DFT results

| formula | symmetry | method | remark | enthalpy of mixing ΔH<sub>mix</sub> from the P63/m end members Y<sub>3</sub>Cu<sub>2</sub> and Y<sub>3</sub>Fe<sub>2</sub> [meV/atom] |
|---|---|---|---|---|
| Y<sub>3</sub>FeCu | P6<sub>3</sub>/m | PBE | doubtful: it includes the strain energy of another functional's geometry | 14.37 |